Within DD-PBE0, a neutral Cl vacancy defect in RbLiTeCl6 (P312, no. 149) (27-atom simulation cell) is found to have a calculated widest gap near the Fermi level of 3.222 eV, a calculated gap between filled and empty levels of 3.222 eV, a net spin moment of the cell of 1 μB and a largest spin moment on one atom of 0.543 μB.
Ge substituting for As in monazite-type LaAsO4 (P21/c) (1 in 4) was studied in HSE06, where its calculated widest gap near the Fermi level equals 4.024 eV, its calculated gap between filled and empty levels equals 2.264 eV, its net spin moment of the cell equals 1 μB and its largest spin moment on one atom equals 0.752 μB.
Within r²SCAN, a neutral Li interstitial in MgVO2 (C2/m, no. 12) (32-atom simulation cell) is found to have a calculated widest gap near the Fermi level of 0.884 eV and a calculated gap between filled and empty levels of 0.000 eV.
Within HSE06, a neutral S vacancy defect in SrTlSCl (R3m, no. 160) (28-atom simulation cell) is found to have a calculated widest gap near the Fermi level of 2.016 eV and a calculated gap between filled and empty levels of 1.333 eV.
Substitutional Rh on the Ni site in BaCo3NiO8 (R-3m, no. 166) (substitution level 1/4) was studied in HISS, where its calculated widest gap near the Fermi level equals 0.858 eV, its net spin moment of the cell equals 5 μB and its largest spin moment on one atom equals 0.719 μB.
A neutral Cd vacancy (site 1 of 2) in PbCd2Hg2Se5 (P1) (30-atom cell) was studied in HSE06, where its calculated widest gap near the Fermi level equals 1.159 eV and its calculated gap between filled and empty levels equals 0.282 eV.
A sheet of Bi4Sb2S2Te7 was studied in HSE06, where its calculated widest gap near the Fermi level equals 1.185 eV and its calculated gap between filled and empty levels equals 1.185 eV.
Within HSE06, P substituting for S (next to 3 Ba and 3 Pb) in BaPb2S3 (P-3m1) (16.7% P) (remark: doubtful: the moment doesn't fit the electron count, so bands are partly filled on this k-mesh) is found to have a calculated widest gap near the Fermi level of 1.014 eV, a calculated gap between filled and empty levels of 0.000 eV, a net spin moment of the cell of 0.556 μB and a largest spin moment on one atom of 0.117 μB.